Simulation summary

LiBaScAs2 in I-4m2; MACE-MPA-0 (machine-learned potential); lowest optical phonon at the zone centre (negative if imaginary): 57.16 cm⁻¹
Ba2VO4 in I4/mmm, +3% biaxial strain in the (100) plane; MACE-MPA-0 (machine-learned potential) (remark: without LO-TO splitting); highest zone-center phonon frequency: 422 cm-1